## wurtzite GaN (space group P6₃mc), Mg_Ga-Beᵢ complex, charge state +1, Cs symmetry
HSE06 at r2SCAN's lattice results
mean separation of the defect's beryllium atom from 3 neighbouring nitrogen atoms: 1.678 Å